Simulation summary

Calculations on Al4 Mo2 Zr1 [I4/mmm, No. 139] with r2SCAN meta-GGA yield a modulus of the molybdenum nuclear quadrupole coupling e²Qq/h of 5.84 MHz, a highest NQR transition frequency for Mo of 1.75 MHz, an aluminum electric field gradient (Vzz) of -2.91 ×10²¹ V/m², an Al quadrupolar asymmetry parameter ηQ of 0.12, a modulus of the aluminum nuclear quadrupole coupling e²Qq/h of 10.3 MHz and a highest NQR transition frequency for Al of 3.09 MHz.